Si8CGe7 [Pm, no. 6], Ga_Si defect (site 3 of 8), substitution level 1/16 by MACE-MPA-0 (machine-learned potential) -> substitution energy 0.21 eV
Zr6RuTe2 [P31m, no. 157], S_Te defect, substitution level 1/6 by r2SCAN+D3(BJ)-ATM -> substitution energy -0.72 eV